Computed values

Crystal; Symmetry; Case; Functional; Length of the most stretched Cd–Te bond at 17.5% shear strain [Å]; Length of the most stretched Cd–Te bond at 21% shear strain [Å]; Length of the most stretched Cd–Te bond at 24.5% shear strain [Å]; Length of the most stretched Cd–Te bond at 25.4% shear strain [Å]
CdTe; No. 216; shear plane (110), shear direction [001], remaining stresses zero; r2SCAN; 2.898; 2.911; 2.921; 2.917